near-interface O vacancy in SiO₂/Si(111) (2-coordinated site (all Si) in amorphous SiO₂, 5.6 Å away from interface 2) was studied in hybrid DFT (HSE06) (remark: one site in one model; this method missed its lab check), where its isotropic Si-29 hyperfine coupling of the atom with the most spin (charge state +1) equals -1042.0 MHz.
Within hybrid DFT (HSE06), an O vacancy near the SiO₂/4H-SiC(11-20) interface (2-coordinated site (all Si) in amorphous SiO₂, 4.7 Å away from interface 2) (remark: one site in one model; this method missed its lab check) is found to have an isotropic Si-29 hyperfine coupling of the atom with the most spin (charge state +1) of -1122.3 MHz.